Simulation summary

formula, space group, case, method, remark, E_vac − EF [eV]
Hf3Co2Au3, P-62m, "(10-10) surface, 12.0 Å film", N12, -, 3.62
monoclinic Ge2SnTe4 (110) surface, C2/m, film 11.6 angstroms in thickness, r2SCAN+SOC, -, 4.83
tetragonal AgPd5 (110) surface, P4/mmm, film 11.7 angstroms in thickness, MS1, -, 4.87
orthorhombic BaCuGa2 (001) surface, Cmcm, film 14.2 angstroms in thickness, WC, -, 2.62
HfFeB4, Cmmm, "(010) surface, 9.0 Å film", WC, -, 4.51
Al2CaZn2, -, "(100) slab, t ≈ 8 Å, outermost Al atoms replaced with Ga", hybrid DFT (HSE06), doubtful, 3.83
tetragonal Mn4Nb5Ru (110) surface, P4/mmm, film 4.3 angstroms in thickness, DFT (r2SCAN), doubtful, 4.26
ScZrIn, -, "(100) film, about 8 Å thick, with Tl for the outermost In", TASK, -, 2.46